AgCuCdSnSe4 (I-4), electron transport
functional: r²SCAN+SOC
remark: The undoped crystal's own electrons and holes change the coefficient by 10 μV/K or more up to 10¹⁸ per cm³ at 300 K, up to 10¹⁹ at 600 K and up to 10¹⁹ at 900 K, and the second set's often at heavier doping and lower temperature too. Those values hang on the gap, and on giving electrons and holes the same relaxation time. r2SCAN usually makes a gap too narrow. HSE06 gives these bands a gap of 0.56 eV
highest power factor over relaxation time (300 K): 1.4 ×10¹⁰ W/(m K² s)
highest power factor over relaxation time (600 K): 7.0 ×10¹⁰ W/(m K² s)
highest power factor over relaxation time (900 K): 16 ×10¹⁰ W/(m K² s)

CuNb3O8 (P2_1/c), p-type carriers
functional: HSE06+SOC
remark: The holes are so heavy that they may hop rather than move in bands, which the calculation assumes
highest power factor over relaxation time (300 K): 5.2 ×10¹⁰ W/(m K² s)
highest power factor over relaxation time (600 K): 5.0 ×10¹⁰ W/(m K² s)
highest power factor over relaxation time (900 K): 4.4 ×10¹⁰ W/(m K² s)